{"compound": "trigonal Sn3S2Te", "space_group": "P-3m1", "method": "DFT-PBEsol", "remark": "without LO-TO splitting", "highest zone-center phonon [cm⁻¹]": 219}